formula; system; functional; remark; ΔE_elec of reaction [eV]; reaction free energy at 200 °C with each gas at 1 bar [eV]; reaction free energy at 300 °C with each gas at 1 bar [eV]; reaction free energy at 400 °C with each gas at 1 bar [eV]
reaction Zr(N(CH3)2)3Cp(g) + 2/3 Si3H8(g) → ZrSi2(s) + 3 CH3NCH2(g) + 5/2 C2H4(g) + 5/3 H2(g); -; RPBE//rev-vdW-DF2; this method missed its lab check, putting depositions too far uphill; 2.58; -1.38; -2.15; -2.91
reaction Al(CH3CH(CH2)CH3)3(g) + 1/3 [CuI]3(g) → Cu(s) + Al(CH3CH(CH2)CH3)2I(g) + CH3C(CH2)CH3(g) + 1/2 H2(g); -; optB88-vdW//rev-vdW-DF2; this method missed its lab check, putting depositions too far uphill; -0.26; -1.21; -1.38; -1.55
the reaction MoO2(acac)2(g) + 3 HCOOH(g) → Mo(s) + 2 CH2CCHC(CH2)OH(g) + 3 CO2(g) + 4 H2O(g); acac: acetylacetonate; RPBE//rev-vdW-DF2; this method missed its lab check, putting depositions too far uphill; 4.01; 0.13; -0.62; -1.37
reaction Co(tmeda)Cl2(g) + 3 SiH2I2(g) → CoSi2(s) + tmeda(g) + SiCl2(g) + 3 H2(g) + 3 I2(g); tmeda: tetramethylethylenediamine; optB88-vdW//rev-vdW-DF2; this method missed its lab check, putting depositions too far uphill; 3.13; 0.73; 0.29; -0.15
the reaction Ru(hfac)2(CO)2(g) + SiH(CH3)3(g) → Ru(s) + SiH3OC(CF3)(CHC(CF3)(O))(g) + Hhfac(g) + 3/2 C2H4(g) + 2 CO(g); Hhfac: hexafluoroacetylacetone (enol), hfac: hexafluoroacetylacetonate; optB88-vdW//rev-vdW-DF2; this method missed its lab check, putting depositions too far uphill; 4.64; 1.54; 0.96; 0.39
reaction Ir(hfac)(CO)2(g) + 4 CH3CH(CH3)OH(g) → Ir(s) + 4 CH3C(CH3)O(g) + 3/2 C2H2(g) + 4 CO(g) + 6 HF(g); hfac: hexafluoroacetylacetonate; RPBE//rev-vdW-DF2; this method missed its lab check, putting depositions too far uphill; 4.45; -4.51; -6.18; -7.85
reaction Ni(dmap)2(g) + CH3CH(CH3)OH(g) → Ni(s) + CH3C(CH3)O(g) + 2 HCN(g) + 2 CO(g) + 6 CH4(g); dmap: 1-dimethylamino-2-propoxide; RPBE//rev-vdW-DF2; this method missed its lab check, putting depositions too far uphill; -0.15; -8.00; -9.45; -10.88
reaction of gaseous TiF₄ with 8 SiH₂I₂(g) to give solid TiSi₂, 4 SiI₄(g), 2 SiF₂(g) and 8 H₂(g); -; r2SCAN+rVV10//rev-vdW-DF2; this method missed its lab check, putting depositions too far uphill; 2.41; 0.01; -0.42; -0.87
reaction Ni(CH2CHCH2)2(g) + 4 SiH3N(CH3)2(g) → NiSi2(s) + 2 SiH3CH2CHCH2(g) + 4 HN(CH3)2(g) + H2(g); -; optB88-vdW//rev-vdW-DF2; this method missed its lab check, putting depositions too far uphill; -1.17; -2.16; -2.42; -2.68
reaction Rh(acac)(cod)(g) + 3/4 (CH3)3CNH2(g) → Rh(s) + 15/4 CH3CHCH2(g) + 2 CH2CO(g) + 3/4 HCN(g); acac: acetylacetonate, cod: 1,5-cyclooctadiene; rev-vdW-DF2; this method missed its lab check, putting depositions too far uphill; 5.26; 0.36; -0.55; -1.45
reaction 5 Ta(CH3)3Cl2(g) + 7/2 H2(g) + 6 NH3(g) → Ta5N6(s) + 15 CH4(g) + 10 HCl(g); -; rev-vdW-DF2; this method missed its lab check, putting depositions too far uphill; -13.37; -18.41; -19.33; -20.21
reaction Ru(acac)3(g) + 2 AlH(CH3)2(g) → RuAl(s) + AlH2(acac)(g) + 2 CHCCCH(g) + 4 CO(g) + 7 H2(g) + 2 CH4(g); acac: acetylacetonate; r2SCAN+rVV10//rev-vdW-DF2; this method missed its lab check, putting depositions too far uphill; 12.44; 2.26; 0.51; -1.24